DFT results

1. reaction Ru(dmbd)* → Ru* + dmbd* on Ru(10-15), dmbd: 2,3-dimethylbutadiene: harmonic transition-state theory on r2SCAN+rVV10//rev-vdW-DF2 (remark: the same calculation in rev-vdW-DF2 missed its lab check on barriers) 200 °C forward rate constant, log10(k/s⁻¹) 8.1, 300 °C forward rate constant, log10(k/s⁻¹) 9.0, 400 °C forward rate constant, log10(k/s⁻¹) 9.5, log10 of the reverse rate constant in s⁻¹ at 300 °C, per site at unit coverages 7.5
2. amorphous In-Ga-Zn-O (In:Ga:Zn = 2:1:1), O atom (bonded to 3 In and 1 Zn; to 4 In without the defect; 3.85 Å from the defect) at interstitial H (charge +1; as a hydroxyl; nearest metals Ga at 2.4 Å, In at 2.5 Å, Zn at 2.6 Å, In at 2.6 Å and Zn at 3.0 Å): HSE06 on r2SCAN geometries (remark: such values missed their lab check; a learned potential made the glass) C_Q(¹⁷O) -3.99 MHz
3. W(110) (clean surface), Mo(C6H6)2 adsorbed on a full inhibitor layer of (dimethylamino)trimethylsilane (bound by SiMe3(NMe2) → SiC5H14N* + ½ H2; 2.0 per nm²), 1.48 nm² surface unit cell, gas-phase pressure of 10 Pa: transition-state theory on rev-vdW-DF2//r2SCAN+rVV10 (remark: not checked against measurements; a structure isn't fully relaxed; it binds more strongly between the inhibitors; rates may be too high at low temperature; the adsorbed precursor has a lower state, perhaps behind a barrier; with estimated vibrations) log10(θ) at adsorption-desorption equilibrium for the intact molecule, 250 °C, reactions ignored -9.0
4. Si40C44H60 model of a-SiC:H at 42 at% H, one triplet O2 molecule, saddle-point configuration at one amorphous cell's bottleneck, nearest atom 1.66 Å from the bottleneck center in the gas-free matrix, minimum penetrant–matrix distance O–H 1.99 Å: r2SCAN+rVV10 (remark: the glass is a bond-switching model; the search can miss sites where the gas takes an electron or reacts) overall charge on the molecule by Bader partitioning -0.09 e, spin population on the molecule normalised to that of the free molecule 0.96, internuclear distance of the molecule's bond 1.226 Å, maximum displacement magnitude among the glass matrix atoms 0.73 Å, glass strain energy 0.33 eV